a mean-field microkinetic model on r²SCAN+rVV10//rev-vdW-DF2 (worse than guessing on published processes) gives thermal ALD of RuSi on Ru/Si-terminated CsCl-type RuSi(110) from RuH2(PF3)4, then SiH4 (doses: 10 Pa for 2 s then 100 Pa for 10 s, with 5 s purges) (remark: this model missed its lab check; growth from the precursor alone may be false; unlimited, CVD-like growth from an endless supply of gas, off the film's composition, with solid SiP favoured; not yet steady) a net Ru loading per cycle at T = 200 °C of 0.15 atoms/nm² and a net Si loading per cycle at T = 200 °C of 0.23 atoms/nm². a mean-field microkinetic model on r²SCAN+rVV10//rev-vdW-DF2 (worse than guessing on published processes) predicts that an AB-type thermal ALD process for Ru on Ru(0001) (A = Ru(MeCp)2, B = O2) (doses: 10 Pa for 2 s then 100 Pa for 10 s, with 5 s purges) (remark: this model missed its lab check; the model has no sink for the precursor's carbon, so any that stays limits growth; no growth of Ru, with solid RuO2 favoured; that may be false, as this functional puts deposition too far uphill) has a net Ru loading per cycle at T = 100 °C of 0.00 atoms/nm² and a net Ru loading per cycle at T = 200 °C of 0.00 atoms/nm².